DFT results

crystal, space group, system, functional, remark, result, observed
K2PtC2, -, "(11-20) film, about 10 Å thick (on the ordered crystal's own axes), with Cs for the outermost K", DFT-LDA, -, "theoretical direct gap E_g,dir 0.878 eV", -
Li3NbTeS3, R3m, -, PET-OMAD-S (machine-learned potential), -, volume 28.4 Å³/atom, -
In2SbBi, #160, "neutral Sb on the Bi site, 28-atom supercell under +0.8% (0001) biaxial strain ({111} of the parent cubic lattice), pure-element chemical potentials", DFT (PBE), doubtful: it includes the strain energy of another functional's geometry, formation energy -0.36 eV, -
VMo3S7Se, #156, "Cr atom occupying a Mo lattice site (site 3 of 3), 11.1% Cr doping", rev-vdW-DF2, -, lattice parameter along the a axis 3.174 Å; lattice parameter c 24.50 Å; mean distance between the dopant and its 6 nearest neighbours 2.329 Å; ΔV_atom/V_atom -0.876 %, -
ordered Hf0.5Zr0.5O2, #115, "Y atom occupying a Hf lattice site, 25% Y doping", r2SCAN meta-GGA, -, total magnetic moment per cell 1 μB; maximum local spin moment 0.082 μB, -
Hf2CO, R-3m, -, DFT (PBEsol), -, lattice parameter along the a axis 3.225 Å; lattice parameter c 15.83 Å, -
ordered In0.25Ga0.25Al0.5P, #156, "Si atom occupying a P lattice site (next to 4 Al), 25% Si doping", DFT (PBEsol), doubtful, total magnetic moment per cell 0.306 μB; maximum local spin moment 0.078 μB, -
Ti2CN(010) surface, #59, 6.4 Å thick, DFT (PBE), -, theoretical band gap 0.00 eV, -
GeTiO3, #148, "nanosheet, 1-layer", rev-vdW-DF2, -, conduction band minimum below the vacuum level 4.07 eV, -
VTi2HfO8, #6, "Fe atom occupying a Ti lattice site (site 2 of 2), 1 out of 4", DFT (PBEsol), -, lattice parameter along the a axis 5.922 Å; unit cell dimension b 3.719 Å; lattice parameter c 9.251 Å; mean distance between the dopant and its 5 nearest neighbours 1.967 Å; ΔV_atom/V_atom -0.916 %, -
Hf2ZrCN2, P3m1, "S substituting for C, 1 in 4", DFT (PBEsol), -, lattice parameter along the a axis 3.257 Å; lattice parameter c 7.946 Å; mean distance between the dopant and its 6 nearest neighbours 2.444 Å; ΔV_atom/V_atom 2.949 %, -
ZnP2O6(001) surface, #15, 9.5 Å thick, PBE0@PBE, -, theoretical band gap 5.17 eV, -
ordered GaP0.25As0.25Sb0.5, #8, -, DFT (PBEsol), -, "polycrystalline shear modulus in the Voigt-Reuss-Hill approximation 38.11 GPa; Hill-averaged Young's modulus 95.00 GPa; polycrystalline Poisson's ratio ν (Hill average) 0.246; theoretical Vickers hardness (H_v, empirical model) 5.754 GPa; polycrystalline P-wave velocity 4.632 km s⁻¹", -
α-quartz SiO2(0001) surface, -, 7.4 Å thick, PBEsol+D3(BJ), doubtful: it includes the strain energy of another functional's geometry, surface energy γ 2.44 J m-2, "SiO2 (quartz, P3121): mean surface energy 0.78 J/m² (powder)"
Ti6Ni7Ga16, Fm-3m, "neutral Ni vacancy (site 1 of 2), 29-atom cell", DFT (PBEsol), -, average outward movement of the atoms coordinating the defect site -0.125 Å; maximum displacement of a host atom from its unrelaxed position 0.215 Å, -
Ag, Fm-3m, "(111) surface, 12.0 Å film", RPBE, -, surface energy γ 0.55 J m-2, Ag (Fm-3m): mean surface energy 1.14 J/m² (crystal-vapor)
TaScGe4(110) surface, #22, 8.9 Å thick, DFT (PBE), -, work function Φ 3.83 eV, -
AlB2N3(100) surface, #119, 5.4 Å thick, DFT (PBEsol), -, surface energy γ 0.94 J m-2, -
Ga3AlO6, R3, "neutral Ga vacancy (site 1 of 3), 40-atom cell, from the pure elements", PBE+D3, doubtful: it includes the strain energy of another functional's geometry, formation energy 8.73 eV, -
tetragonal InAgSe2(110) surface, -, 12.9 Å thick, r2SCAN+D3(BJ)-ATM, -, ionization potential (IP) 5.83 eV, -
NiCoGeSi(010) surface, #26, 11.6 Å thick, DFT (PBEsol), -, surface energy γ 2.25 J m-2, -
PtSe2, -, nanosheet, DFT (PBE), -, theoretical band gap 1.40 eV, -
Al3As2Sb, #156, -, CHGNet 0.3.0 (machine-learned potential), -, volume 25.3 Å³/atom, -
Al4HfZrC5, R3m, -, SevenNet-l3i5 (machine-learned potential), -, polycrystalline shear modulus in the Voigt-Reuss-Hill approximation 124.4 GPa; Hill-averaged Young's modulus 301.8 GPa; elastic stiffness coefficient c11 350.9 GPa; elastic stiffness coefficient c12 105.6 GPa; elastic stiffness coefficient c13 77.64 GPa; elastic stiffness coefficient c33 357.3 GPa, -
CaF2-type CoSi2(111) surface, -, 9.2 Å thick, DFT (PBE), doubtful: it includes the strain energy of another functional's geometry, surface energy γ 1.52 J m-2, -
ordered Mo0.75W0.25S2, -, nanosheet, Stillinger-Weber (force field), doubtful: the cell and its end members may not have kept one structure, ΔE_mix vs. isostructural 2D MoS2 and 2D WS2 0.048 meV/atom, -
Ni3CoSi8, #65, "neutral Si vacancy (next to 2 Co, 2 Ni and 6 Si), supercell of 24 atoms", DFT (PBE), -, average outward movement of the atoms coordinating the defect site -0.005 Å; maximum displacement of a host atom from its unrelaxed position 0.060 Å, -
D022 Ni3V(100) surface, #139, 5.2 Å thick, DFT (PBE), doubtful: it includes the strain energy of another functional's geometry, surface energy γ 2.72 J m-2, -
ordered Sc0.5In0.5N(010) surface, #12, 8.1 Å thick, DFT (PBEsol), -, work function Φ 4.26 eV, -
ordered Sn0.25Si0.75, #42, -, PET-MAD-S 1.6 (machine-learned potential), -, formation energy 0.22 eV atom⁻¹, -
zincblende SnC(110) surface, -, "film thickness: 3.6 Å, termination: H", HSE06@PBE, -, ionization potential (IP) 5.49 eV, -
Ni3Pd2(100) surface, #12, 3.7 Å thick, DFT (PBEsol), -, surface energy γ 2.23 J m-2, -